Measurements on Co2Ge (P63/mmc) find a = 3.93, c = 5 Å (NiAs type, composition may deviate from nominal) and a density of 8.91 g/cm³ (hexagonal). With GGA-PBE, we obtain for hexagonal Co2Ge (P63/mmc) an a of 4.000 angstrom, a unit cell dimension c of 5.006 angstrom, a crystal density of 9.120 g/cm3 and a ⟨d_NN⟩ of 2.374 angstrom.